Task: estimate the SevenNet-l3i5 (machine-learned potential) result for IrCo2Ni2 [P4/m] (1:1 superlattice).
Answer: GH 106.7 GPa, E_Hill 278.9 GPa, Voigt-Reuss-Hill Poisson ratio ν_VRH 0.306, longitudinal sound speed in the polycrystalline material 5.574 km/s, polycrystalline shear wave velocity 2.945 km/s and ΘD (elastic) 433.8 K

Q: What does PBEsol give for Y5B [R-3m]?
A: The density of electronic states g(E) within roughly 0.4 eV on either side of the Fermi level is 1.390 states/eV per atom.

Q: What does r2SCAN give for TiNbMoRu4Ag [P4mm] (2:2 superlattice)?
A: The density of electronic states g(E) within roughly 0.4 eV on either side of the Fermi level is 0.482 states/eV per atom.

Q: What does r2SCAN give for Ba2HFI2 [P-4m2] (1:1 superlattice)?
A: The formation energy per atom is -2.41 eV/atom.

Task: estimate the HSE06 result for Mo2IrCo [I4/mmm].
Answer: formation energy per atom 0.06 eV/atom

Task: estimate the PET-MAD-S 1.6 (machine-learned potential) result for LaAu2Sn2 [P4/nmm].
Answer: formation energy per atom -0.64 eV/atom

Task: estimate the SevenNet-0 (machine-learned potential) result for ZrCrV4C2 [Amm2] (1 + 1 superlattice) (remark: doubtful: it relaxed to a cell whose proportions differ from the given one's by over 8%).
Answer: formation energy per atom -0.32 eV/atom

Q: What does optB86b-vdW give for Ta3Al [Cmcm]?
A: The cell volume per atom is 17.3 Å3/atom.